Simulation summary

With DD-PBE0, we obtain for N substituting for O (next to 2 Ca and 3 In) in CaIn2O4 (space group Cmcm) (1 in 16) a theoretical max. energy gap near E_F of 2.584 eV, a theoretical HOMO-LUMO energy gap ΔE_HL of 2.584 eV, a total spin magnetic moment of the cell of 1 Bohr magnetons and a highest spin magnetic moment among all atomic sites of 0.707 Bohr magnetons. Experiment gives undoped CaIn2O4 (Pnma) a band gap of 3.2 eV (powder, approximate, RuO2-loaded photocatalyst).
With GGA-PBEsol, we obtain for chalcopyrite GaAlAs2 (space group I-42d) a theoretical max. energy gap near E_F of 1.198 eV and a theoretical HOMO-LUMO energy gap ΔE_HL of 1.198 eV.